Calculated properties

Formula  Symmetry  System  Method  Remark  Result
Mg4IrPtAl2  P-6m2  +2% biaxial strain in the (0001) plane, other dimensions held  PBEsol  -  theoretical band gap 0.00 eV
FeCo4Sn5  P4/mmm  on the lattice of FeCo4Ga5  r2SCAN  -  theoretical band gap 0.00 eV
NaAg$_{2}$AlF$_{6}$  Fm$\bar{3}$m  at a pressure of 6 GPa  PBEsol  doubtful: two programs disagree under PBEsol  hole mass (harmonic mean over directions) 3.038 m_e
CdZn$_{5}$Se$_{2}$Te$_{4}$  P3m1  -  PBEsol0  -  theoretical smallest direct gap 1.755 eV
CrWN2  R3m  spins parallel  PBEsol  -  density of states within about 0.4 eV of the Fermi level 0.668 states/eV per atom; spin polarisation near the Fermi level 29.12 %; largest spin moment on one atom 1.478 μB
TiNiSi-type MnCoSi  -  +3% biaxial strain parallel to (001), zero out-of-plane strain  r2SCAN  -  net moment 1.33 μB/atom
Pt$_{8}$Sn  I4/mmm  -1.6% (110) biaxial strain  PET-OMat-S (machine-learned potential)  -  energy relative to the unstrained cell 2.980 meV/atom; mean in-plane stress, positive in tension -2.204 GPa
ordered Mg$_{0.25}$Hg$_{0.5}$Zn$_{0.25}$Te  R3m  -  WC  -  hole mass (harmonic mean over directions) 0.106 m_e
Y$_{5}$P  R$\bar{3}$m  -  PBEsol  without LO-TO splitting  top optical phonon 326 cm-1
ordered Ge$_{0.875}$Si$_{0.125}$  P$\bar{4}$m2  -  PBEsol  -  energy of formation 0.01 eV/atom
AlSiO3  P-31m  +1.5% biaxial strain in the (0001) plane, other dimensions held  r2SCAN  -  hole mass (harmonic mean over directions) 0.851 m_e; energy relative to the unstrained cell 6.712 meV/atom; mean in-plane stress, positive in tension 6.886 GPa
Co$_{5}$AgAl$_{6}$  Cmmm  -  PET-OMat-S (machine-learned potential)  -  lowest optical phonon at the zone centre (negative if imaginary) 111.9 cm⁻¹
CdSnSTe  P4/mmm  at a pressure of 2 GPa  r2SCAN  -  density of states within about 0.2 eV of the Fermi level 0.153 states/eV per atom; mean Fermi velocity 7.947 10⁵ m/s
TaSn$_{2}$S$_{2}$Se$_{4}$  Cm  -  rVV10  -  bulk modulus 32 GPa
CsCl-type cesium bromide  Pm$\bar{3}$m  -2.4% (110) biaxial strain  LDA  -  mean electron mass 0.50 m_e
W4IrPt3  Fmm2  -  PBEsol  -  density of states within about 0.2 eV of the Fermi level 0.557 states/eV per atom
Sc2FeCo3  R-3m  +1.6% biaxial strain in the (0001) plane, other dimensions held  PBEsol+DMFT  -  largest lasting moment of a d shell in the paramagnet 1.365 μB; largest instantaneous moment of a d shell 2.135 μB; mass enhancement of the quasiparticles 2.325
ordered MnFe$_{2}$Si$_{0.5}$Ge$_{0.5}$  P4/mmm  -  r2SCAN  doubtful: it relaxed to a cell whose proportions differ from the given one's by over 8%  transverse speed of sound in a polycrystal 2.982 km/s; elastic Debye temperature 437.7 K
C$_{4}$O$_{2}$S$_{4}$  P2$_{1}$/c  -  LDA  -  mean electron mass 1.65 m_e
YbScRh$_{2}$Te$_{2}$  P$\bar{4}$m2  +1% (001) biaxial strain  PBEsol  -  mean in-plane stress, positive in tension 1.851 GPa
Ba$_{2}$SrRu$_{3}$O$_{9}$  R$\bar{3}$m  at a pressure of 1.5 GPa  CHGNet 0.3.0 (machine-learned potential)  -  volume 13.8 Å³/atom
NiCu2Sn4  C2/m  -  r2SCAN  -  elastic Debye temperature 280.3 K
Na$_{2}$NbVS$_{4}$  P$\bar{6}$m2  -  PBEsol  -  density 3.941 g/cm³; mean distance to the nearest neighbour 2.516 Å; lattice constant a 3.316 Å; lattice constant c 14.07 Å; mean distance from the Na site to its 6 nearest neighbours 2.787 Å
Sr$_{3}$BiO$_{6}$  R$\bar{3}$  -0.5% strain applied along the [0001] axis  r2SCAN  -  lattice constant a 6.228 Å; lattice constant c 14.73 Å; density 5.718 g/cm³; mean distance to the nearest neighbour 2.214 Å; shortest distance from Bi to its first shell of neighbours 2.101 Å; longest distance from Bi to its first shell of neighbours 2.101 Å